Simulation summary

N2 adsorbed on Mo(110) precovered with 2.3 (Cp) per nm², 1.75 nm² cell
functional: r²SCAN+rVV10//rev-vdW-DF2
remark: the same calculation in rev-vdW-DF2 missed its lab check on clean surfaces
adsorption energy (negative if bound): -1.85 eV

the aqueous conversion of [Ce(C2F3O2)(H2O)8]²⁺ (tricapped trigonal prismatic, doublet, ligand bound by 1 carboxyl O) to [Ce(C2F3O2)(H2O)6]²⁺ (square antiprismatic, doublet, ligand bound by 2 carboxyl O), balanced by liquid water; ligand, in any protonation state: trifluoroacetate
functional: PBE0-D3(BJ)/SMD//B3LYP-D4 with no outer waters
remark: not checked against measurements
standard Gibbs energy change at 25 °C: 2.0 kJ/mol

amorphous oxide of In and Ga in the atomic ratio 2:1, In atom (with a share of the trapped electrons; neighbours O at 2.20, 2.22, 2.27, 2.30 and 2.44 Å; nearest metal Ga at 2.93 Å; 2.07 Å from the defect) at an O vacancy (charge 0; the missing O was bonded to 1 In and 2 Ga; nearest metals Ga at 1.5 Å, In at 2.1 Å, Ga at 2.1 Å, In at 3.0 Å and In at 3.5 Å)
functional: LAK ΔSCF on r²SCAN geometries
remark: not checked against measurements; a learned potential made the glass
core-level In 3d binding-energy shift (relative to its element's mean in the defect-free film): 0.11 eV

near-interface oxygen vacancy in a-HfO2/a-In2O3, 2.0 Å into the amorphous HfO2 from interface 1
functional: TASK
remark: one site in one model; one charge is only metastable; includes a wider rearrangement of the stack; a lower structure may be missing; the same calculation in HSE06 missed its lab check
transition level above valence band of amorphous In2O3 (+2/0): 2.88 eV

gallium nitride, complex formed by substitutional Ca on the Ga site and substitutional Sn on the Ga site, charge +1, spin 1/2, about C1 symmetry, nucleus: Ga with 4 N at 1.92 to 1.96 Å, 1.96 Å from the atom with the most spin
functional: DD-PBE0 on HSE06 geometries
quadrupole coupling eQVzz/h of ⁶⁹Ga: 21.0 MHz
net spin on the atom (in its Voronoi cell): -0.007 electrons

reaction CoCp(CO)2* → Co(cyclo[CCHCHCHCH])(CO)2* + H* on Si-terminated CoSi2(111) precovered with 6.1 I per nm², 1.49 nm² cell
functional: rev-vdW-DF2
remark: the layer rearranges into a higher form than its reference, and a lower one may exist; the search may have missed a lower arrangement of the layer
C-H distance in the transition state (breaking bond): 1.24 Å
magnitude of the transition state's imaginary frequency (rigid slab): 217 cm-1
net Bader charge on the adsorbate in the transition state: -0.44 e
zero-point correction to the forward barrier: -0.16 eV

amorphous In-Ga-Zn oxide (In:Ga:Zn = 1:1:2), O atom (neighbours Ga at 1.83 Å (which has 4 O), Zn at 1.92 Å (4 O), Zn at 1.92 Å (4 O); 3.45 Å from the defect) at an O vacancy (charge +2; the missing O was bonded to 4 Zn; nearest metals Zn at 2.2 Å, Zn at 2.5 Å, Zn at 2.6 Å, Ga at 3.3 Å and Ga at 3.6 Å), 1 eV broadening, energy scale calibrated to ZnO's measured peak
functional: r²SCAN with half a core hole
remark: such values missed their lab check; a learned potential made the glass
onset of the O K-edge absorption (where the cross-section reaches 0.25 Mb): 532.08 eV
centroid of the O K-edge absorption (over 528 to 548 eV): 538.94 eV
peak energy of the O K-edge absorption (1st of 2 peaks): 536.0 eV
peak energy of the O K-edge absorption (2nd of 2 peaks): 546.5 eV

amorphous oxide of In and Zn in the atomic ratio 2:1, O atom (neighbours Zn at 1.91 Å (which has 4 O), Zn at 2.01 Å (4 O), In at 2.30 Å (6 O)), defect-free, quenched sample 5, 1 eV broadening, energy scale calibrated to ZnO's measured peak
functional: r²SCAN with a full core hole
remark: not checked against measurements; a learned potential made the glass
peak cross-section of the O K-edge absorption (1st of 3 peaks): 1.13 Mb
peak cross-section of the O K-edge absorption (2nd of 3 peaks): 0.72 Mb
peak cross-section of the O K-edge absorption (3rd of 3 peaks): 0.38 Mb

[Pt(C2H4NO2)2](aq), square planar, singlet, ligand bound by 2 amine N and 2 carboxyl O; ligand, in any protonation state: glycinate
functional: ωB97M-V/SMD//B3LYP-D4 with 12 explicit outer waters
total intrinsic atomic orbital charge on the outer waters: -0.10 e

activated complex in the gas-phase protolytic reaction AlH(CH3)2 + (CH3)2NNH2 → Al(CH3N(CH3)NH)(CH3)2 + H2, singlet path
functional: ωB97X-D3(BJ)
H-H distance (forming bond): 1.01 Å
H-H Mayer bond order (forming bond): 0.48

epitaxial Al0.25Ga0.75N on GaN(0001) with no misfit strain relaxation, N atom (bonded to 1 Al at 1.90 Å and 3 Ga at 1.94 to 1.97 Å; 3.2 Å from the defect's centre; 1.6 Å into the Al0.25Ga0.75N from the interface at the N face (000-1) of GaN) at an N vacancy (charge +1; 1.6 Å into the Al0.25Ga0.75N from the interface at the N face (000-1) of GaN) in a stack
functional: PBEsol ΔSCF on HSE06 geometries
remark: atoms' shifts narrowly missed their lab check; one small model of the interface; the alloy is an ordered stand-in
core-level N 1s binding-energy shift (relative to the same atom without the defect): 0.37 eV
initial-state part of the N 1s shift (relative to the same atom without the defect): 0.49 eV
final-state (screening) part of the N 1s shift (relative to the same atom without the defect): -0.12 eV

polar o-phase (Pca21) Hf0.5Zr0.5O2 (010) film with 6 layers of metal ions and vacuum on both sides, polar axis c, Hf and Zr in alternate planes, 1×2 cell, bare
functional: one-shot HSE06 on r²SCAN+rVV10 orbitals and geometries
remark: not checked against measurements; it may have no barrier to the lower form; only metastable; the k-mesh can miss a band edge
ionisation energy (face with the higher vacuum level): 8.93 eV
ionisation energy (face with the lower vacuum level): 8.13 eV
electron affinity (face with the higher vacuum level): 3.58 eV
electron affinity (face with the lower vacuum level): 2.78 eV